Task: estimate the DFT-r2SCAN result for TaMo₅ (P4/mmm, no. 123).
Answer: average QTAIM atomic volume of Ta 15.2 Å3 and average QTAIM atomic volume of Mo 16.1 Å3

Task: estimate the DFT-r2SCAN result for In₅Al (I4/mcm, no. 140).
Answer: average QTAIM atomic volume of In 26.9 Å3 and average QTAIM atomic volume of Al 18.4 Å3

Q: What does DFT-r2SCAN give for Ba₂Ag₃Sn₆ (P-62m, no. 189)?
A: The average QTAIM atomic volume of Ba is 28.7 Å3, the average QTAIM atomic volume of Ag is 25.1 Å3 and the average QTAIM atomic volume of Sn is 30.0 Å3.

Task: estimate the DFT-r2SCAN result for Ac₂AuP₂O (C2/m, no. 12).
Answer: average QTAIM atomic volume of Ac 23.5 Å3, average QTAIM atomic volume of Au 25.6 Å3, average QTAIM atomic volume of P 25.5 Å3 and average QTAIM atomic volume of O 15.0 Å3

Q: What does DFT-r2SCAN give for In₂AsSe (P4/mmm, no. 123)?
A: The average QTAIM atomic volume of In is 19.8 Å3, the average QTAIM atomic volume of As is 27.7 Å3 and the average QTAIM atomic volume of Se is 27.6 Å3.

Task: estimate the DFT-r2SCAN result for Mo₅Mn₅Si₆ (Amm2, no. 38).
Answer: average QTAIM atomic volume of Mo 15.2 Å3, average QTAIM atomic volume of Mn 10.6 Å3 and average QTAIM atomic volume of Si 13.7 Å3

Task: estimate the DFT-r2SCAN result for LaScSi (P4/nmm, no. 129).
Answer: average QTAIM atomic volume of La 27.3 Å3, average QTAIM atomic volume of Sc 13.8 Å3 and average QTAIM atomic volume of Si 35.6 Å3

Q: What does DFT-r2SCAN give for Y₂Mo₃O₁₂ (P-42₁m, no. 113)?
A: The average QTAIM atomic volume of Y is 12.8 Å3, the average QTAIM atomic volume of Mo is 11.4 Å3 and the average QTAIM atomic volume of O is 17.6 Å3.

Q: What does r2SCAN+U give for CaMnTeO₆ (P312, no. 149)?
A: The average QTAIM atomic volume of Ca is 12.3 Å3, the average QTAIM atomic volume of Mn is 6.7 Å3, the average QTAIM atomic volume of Te is 8.5 Å3 and the average QTAIM atomic volume of O is 14.1 Å3.

Q: What does DFT-r2SCAN give for ScIn₇ (Fm-3m, no. 225)?
A: The average QTAIM atomic volume of Sc is 14.3 Å3 and the average QTAIM atomic volume of In is 26.1 Å3.

Q: What does r2SCAN+U give for II-Ni₄Nb₂O₉?
A: The average QTAIM atomic volume of Ni is 8.6 Å3, the average QTAIM atomic volume of Nb is 9.3 Å3 and the average QTAIM atomic volume of O is 11.8 Å3.

Task: estimate the DFT-r2SCAN result for BaAg3As2 (C2/m).
Answer: average QTAIM atomic volume of Ba 26.8 Å3, average QTAIM atomic volume of Ag 19.6 Å3 and average QTAIM atomic volume of As 25.4 Å3

Q: What does DFT-r2SCAN give for Zn₃TeO₆ (C2/c, no. 15)?
A: The average QTAIM atomic volume of Zn is 9.9 Å3, the average QTAIM atomic volume of Te is 8.5 Å3 and the average QTAIM atomic volume of O is 12.8 Å3.

Task: estimate the r2SCAN+rVV10 result for ZnGa₂Te₄ (I-42m, no. 121).
Answer: average QTAIM atomic volume of Zn 17.0 Å3, average QTAIM atomic volume of Ga 18.1 Å3 and average QTAIM atomic volume of Te 39.1 Å3

Q: What does r2SCAN+rVV10 give for Ba₆Te₃SI₂ (C2/m, no. 12)?
A: The average QTAIM atomic volume of Ba is 30.2 Å3, the average QTAIM atomic volume of Te is 54.0 Å3, the average QTAIM atomic volume of S is 41.1 Å3 and the average QTAIM atomic volume of I is 50.9 Å3.

Q: What does DFT-r2SCAN give for Ti₄WIr (P-3m1, no. 164)?
A: The average QTAIM atomic volume of Ti is 10.9 Å3, the average QTAIM atomic volume of W is 23.7 Å3 and the average QTAIM atomic volume of Ir is 26.9 Å3.

Q: What does DFT-r2SCAN give for Sc₃Mg (Immm, no. 71)?
A: The average QTAIM atomic volume of Sc is 19.8 Å3 and the average QTAIM atomic volume of Mg is 30.0 Å3.

Q: What does DFT-r2SCAN give for Ca3MgPt8 (R3m)?
A: The average QTAIM atomic volume of Ca is 12.6 Å3, the average QTAIM atomic volume of Mg is 6.9 Å3 and the average QTAIM atomic volume of Pt is 21.8 Å3.

Task: estimate the DFT-r2SCAN result for BaCr₂S₄ (Pmmn, no. 59).
Answer: average QTAIM atomic volume of Ba 29.1 Å3, average QTAIM atomic volume of Cr 9.8 Å3 and average QTAIM atomic volume of S 27.4 Å3

Q: What does r2SCAN+rVV10 give for La7Co2Bi3 (Cmmm)?
A: The average QTAIM atomic volume of La is 25.7 Å3, the average QTAIM atomic volume of Co is 19.4 Å3 and the average QTAIM atomic volume of Bi is 46.9 Å3.

Q: What does r2SCAN+U give for PbNiTeO₆ (P-31c, no. 163)?
A: The average QTAIM atomic volume of Pb is 13.6 Å3, the average QTAIM atomic volume of Ni is 9.8 Å3, the average QTAIM atomic volume of Te is 8.6 Å3 and the average QTAIM atomic volume of O is 12.6 Å3.

Task: estimate the DFT-r2SCAN result for TiMnNi₂Pt₂Al₂ (P-4m2, no. 115).
Answer: average QTAIM atomic volume of Ti 9.0 Å3, average QTAIM atomic volume of Mn 10.5 Å3, average QTAIM atomic volume of Ni 14.4 Å3, average QTAIM atomic volume of Pt 24.4 Å3 and average QTAIM atomic volume of Al 6.3 Å3

Task: estimate the DFT-r2SCAN result for Rb₂IrH₇ (C2/c, no. 15).
Answer: average QTAIM atomic volume of Rb 29.6 Å3, average QTAIM atomic volume of Ir 20.1 Å3 and average QTAIM atomic volume of H 10.0 Å3

Q: What does DFT-r2SCAN give for Bi₂MgTiO₆ (P4mm, no. 99)?
A: The average QTAIM atomic volume of Bi is 18.8 Å3, the average QTAIM atomic volume of Mg is 4.8 Å3, the average QTAIM atomic volume of Ti is 7.4 Å3 and the average QTAIM atomic volume of O is 13.9 Å3.